Fe6Co4ZnGeO16 (Cm, #8) was studied in r2SCAN+U, where its V/N equals 10.7 Å³/atom.
Within DFT (r2SCAN), the K-Al-Bi compound KAlBi (P2_1/c, #14) is found to have a V/N of 35.1 Å³/atom.
KIrO4 (I41/amd) was studied in DFT (r2SCAN), where its magnetization M equals 0.00 μB per atom.
Within r2SCAN+U+rVV10, Fe4Nd2SrBa5O15 (Cc, #9) is found to have a formation energy per atom of -2.75 eV/atom.
YMo2N5 (yttrium molybdenum nitride) (Cmcm, #63) was studied in DFT (r2SCAN), where its V/N equals 10.8 Å³/atom.
Within DFT (r2SCAN), AgGaSiO5 (P1) is found to have a formation energy per atom of -1.78 eV/atom.
Within r2SCAN+U+rVV10, CrSb2O7 (C2/c, #15) is found to have a density ρ of 6.26 g/cm3 and an electronic density of states at the Fermi level N(EF) of 0.112 per eV per atom.
Rb2PbCl6 (rubidium lead chloride) (Fm-3m, #225) was studied in HSEsol, where its computed band gap equals 2.57 eV.